Computed values

According to DFT-r2SCAN, LiYRhSb in F-43m has a volume of 18 Å³/atom.
At the BLYP level, RuPtAgAl3 in Amm2 shows a formation energy of -0.5 eV/atom.
At the HSE12 level, elpasolite CuKCs2F6 (under biaxial strain of -2.4% in the (111) plane, other dimensions fixed) (remark: without LO-TO splitting) shows a highest zone-center phonon frequency of 527 cm-1.
At the DFT-PBEsol level, cubic AlCoFeV in F-43m, cubic shows a volume of 11 Å³/atom.